First-principles data

## amorphous 1:4:1 indium-gallium-zinc oxide, O atom (bonded to 1 Ga and 2 Zn; 2.66 Å from the defect) at an O vacancy holding one H (charge -1; as H on metal; the missing O was bonded to 2 Ga and 1 Zn; nearest metals Ga at 1.5 Å, Ga at 1.5 Å, Zn at 2.1 Å, Zn at 3.5 Å and Zn at 3.6 Å)
r²SCAN results
remark: not checked against measurements; a learned potential made the glass; metals trap two of the electrons, and in HSE06 such forms are almost never as stable as charge +1; without the cell's charged background, about 0.2 eV higher per unit of positive charge; with the core hole its sign may differ
initial-state ΔBE(O 1s) vs. the O mean in the defect-free film: -0.77 eV
O 1s binding energy shift without final-state effects, relative to the same atom in the absence of the defect: -0.12 eV

## In-Zn-O in the amorphous phase (In:Zn at. ratio 1:3), O atom (bonded to 1 In and 3 Zn; to 1 In and 2 Zn without the defect; 2.85 Å from the defect) at an O vacancy (charge +2; the missing O was bonded to 4 Zn; nearest metals Zn at 2.2 Å, Zn at 2.4 Å, Zn at 2.5 Å, Zn at 2.8 Å and Zn at 3.5 Å)
r²SCAN results
remark: not checked against measurements; a learned potential made the glass; without the cell's charged background, about 0.2 eV higher per unit of positive charge; with the core hole its sign may differ
initial-state ΔBE(O 1s) vs. the O mean in the defect-free film: 0.09 eV
O 1s binding energy shift without final-state effects, relative to the same atom in the absence of the defect: 0.33 eV